- Ra4Cu3TeO12 (C2/m, No. 12): r2SCAN largest atomic magnetic moment 0.89 Bohr magnetons, Js 0.00 T, FM stabilisation energy against the most favourable competing order -17 meV per magnetic atom
- GaCrS3 (C2/m, No. 12): PBE largest atomic magnetic moment 2.61 Bohr magnetons, Js 0.00 T, FM stabilisation energy against the most favourable competing order -13 meV per magnetic atom
- LiAgFe2Te4 (P222): r2SCAN+rVV10 largest atomic magnetic moment 3.33 Bohr magnetons, Js 0.00 T, FM stabilisation energy against the most favourable competing order -258.3 meV per magnetic atom
- Li3Ni4TiO8 (C2/m, No. 12): r2SCAN largest atomic magnetic moment 1.59 Bohr magnetons, Js 0.25 T, absolute spin polarisation at the Fermi level 100 %, FM stabilisation energy against the most favourable competing order -87 meV per magnetic atom
- BaCoO2 (I-42d, No. 122): r2SCAN largest atomic magnetic moment 2.33 Bohr magnetons, Js 0.00 T, FM stabilisation energy against the most favourable competing order -29 meV per magnetic atom
- MoMnP2 (P63/mmc, No. 194): r2SCAN largest atomic magnetic moment 2.70 Bohr magnetons, Js 0.00 T, absolute spin polarisation at the Fermi level 0.0 %, FM stabilisation energy against the most favourable competing order -33 meV per magnetic atom
- MnMo2O4 (Fd-3m, No. 227): r2SCAN+U+rVV10 largest atomic magnetic moment 4.06 Bohr magnetons, Js 0.00 T, FM stabilisation energy against the most favourable competing order -143.7 meV per magnetic atom
- ZrTiSi (P4/nmm, No. 129): r2SCAN largest atomic magnetic moment 0.63 Bohr magnetons, Js 0.16 T, absolute spin polarisation at the Fermi level 6 %, FM stabilisation energy against the most favourable competing order -1 meV per magnetic atom
- V4Ni5Sb5 (I-4, No. 82): r2SCAN largest atomic magnetic moment 1.63 Bohr magnetons, Js 0.00 T, absolute spin polarisation at the Fermi level 0.0 %, FM stabilisation energy against the most favourable competing order -4 meV per magnetic atom
- FeIr3 (Pm-3m): PBE largest atomic magnetic moment 2.54 Bohr magnetons, Js 0.00 T, absolute spin polarisation at the Fermi level 0.0 %, FM stabilisation energy against the most favourable competing order -136 meV per magnetic atom
- CaUF6 (P-6, No. 174): r2SCAN largest atomic magnetic moment 1.69 Bohr magnetons, Js 0.00 T, FM stabilisation energy against the most favourable competing order -5 meV per magnetic atom
- MgCrSi2 (P4/mmm, No. 123): r2SCAN largest atomic magnetic moment 2.59 Bohr magnetons, Js 0.00 T, absolute spin polarisation at the Fermi level 0.0 %, FM stabilisation energy against the most favourable competing order -39 meV per magnetic atom
- Eu2Bi2Te2S3 (P-3m1): r2SCAN+D3 largest atomic magnetic moment 6.79 Bohr magnetons, Js 0.62 T, absolute spin polarisation at the Fermi level 78 %, FM stabilisation energy against the most favourable competing order 0.0 meV per magnetic atom
- Na4MnO2Te2 (P42/mmc, No. 131): r2SCAN largest atomic magnetic moment 3.82 Bohr magnetons, Js 0.00 T, FM stabilisation energy against the most favourable competing order -120 meV per magnetic atom
- Na2Fe2MoO5 (P-1, No. 2): r2SCAN+U largest atomic magnetic moment 3.95 Bohr magnetons, Js 0.97 T, FM stabilisation energy against the most favourable competing order -36.9 meV per magnetic atom
- V6CoSb (Pm-3, No. 200): r2SCAN (remark: the magnetic order is undecided) largest atomic magnetic moment 1.52 Bohr magnetons, Js 0.00 T, absolute spin polarisation at the Fermi level 0.0 %, FM stabilisation energy against the most favourable competing order -2 meV per magnetic atom
- rock-salt GdBi: r2SCAN+rVV10 largest atomic magnetic moment 7.10 Bohr magnetons, Js 0.00 T, absolute spin polarisation at the Fermi level 0.0 %, FM stabilisation energy against the most favourable competing order -12 meV per magnetic atom
- KFe4As4 (Cmmm, No. 65): r2SCAN+rVV10 largest atomic magnetic moment 2.67 Bohr magnetons, Js 0.00 T, absolute spin polarisation at the Fermi level 0.0 %, FM stabilisation energy against the most favourable competing order -276.6 meV per magnetic atom
- Cr3ReB2 (Fdd2): r2SCAN largest atomic magnetic moment 1.15 Bohr magnetons, Js 0.00 T, absolute spin polarisation at the Fermi level 0.0 %, FM stabilisation energy against the most favourable competing order -12 meV per magnetic atom
- LiEuCl3 (Pnma, No. 62): r2SCAN largest atomic magnetic moment 6.88 Bohr magnetons, Js 0.75 T, FM stabilisation energy against the most favourable competing order 1 meV per magnetic atom
- CoIrGa (P4/mmm, No. 123): PBEsol largest atomic magnetic moment 1.91 Bohr magnetons, Js 0.46 T, absolute spin polarisation at the Fermi level 33 %, FM stabilisation energy against the most favourable competing order 18 meV per magnetic atom
- Fe2MnGa (P4/mmm, No. 123): r2SCAN largest atomic magnetic moment 3.16 Bohr magnetons, Js 1.88 T, absolute spin polarisation at the Fermi level 68 %, FM stabilisation energy against the most favourable competing order 29 meV per magnetic atom
- Cs2MoCl4 (P4/mmm): r2SCAN+U+rVV10 largest atomic magnetic moment 2.68 Bohr magnetons, Js 0.00 T, FM stabilisation energy against the most favourable competing order -41 meV per magnetic atom
- Mn5Co3As4 (Pm, No. 6): r2SCAN largest atomic magnetic moment 3.84 Bohr magnetons, Js 0.70 T, absolute spin polarisation at the Fermi level 74 %, FM stabilisation energy against the most favourable competing order -49 meV per magnetic atom
- I (Im-3m): PBE largest atomic magnetic moment 0.08 Bohr magnetons, Js 0.03 T, absolute spin polarisation at the Fermi level 2 %
- CaNiRu (Imma, No. 74): r2SCAN largest atomic magnetic moment 0.58 Bohr magnetons, Js 0.19 T, absolute spin polarisation at the Fermi level 38 %, FM stabilisation energy against the most favourable competing order 2.9 meV per magnetic atom
- MgFe2O4 (R-3m, No. 166): r2SCAN largest atomic magnetic moment 3.86 Bohr magnetons, Js 0.00 T, FM stabilisation energy against the most favourable competing order -201 meV per magnetic atom; vs observed: MgFe2O4 (spinel, Fd-3m): ordered moment 3.89 μB (for Fe, Fe3+ on tetrahedral A site, 14 mol% Mg on A sites, neutron diffraction), saturation magnetisation 0.138 T (298 K)
- Mn2Sb2O7 (Fd-3m, No. 227): r2SCAN+U largest atomic magnetic moment 4.31 Bohr magnetons, Js 0.00 T, FM stabilisation energy against the most favourable competing order -5 meV per magnetic atom
- Rb3CrF6 (Fm-3m, No. 225): r2SCAN+U+rVV10 (remark: the magnetic order is undecided) largest atomic magnetic moment 2.40 Bohr magnetons, Js 0.19 T, FM stabilisation energy against the most favourable competing order 0.0 meV per magnetic atom
- CsMgNpS3 (Cmcm, No. 63): r2SCAN largest atomic magnetic moment 3.68 Bohr magnetons, Js 0.26 T, FM stabilisation energy against the most favourable competing order 3 meV per magnetic atom
- BaMn2ThO6 (P4/mmm, No. 123): r2SCAN largest atomic magnetic moment 3.32 Bohr magnetons, Js 0.77 T, absolute spin polarisation at the Fermi level 100 %, FM stabilisation energy against the most favourable competing order 82 meV per magnetic atom
- Ac2CoMnO6 (P63mc, No. 186): r2SCAN+U largest atomic magnetic moment 2.68 Bohr magnetons, Js 0.00 T, FM stabilisation energy against the most favourable competing order -33 meV per magnetic atom